1. YCoGe2(100) surface (Cmcm), 4.1 Å film: PBEsol γ_surf 1.3 J/m2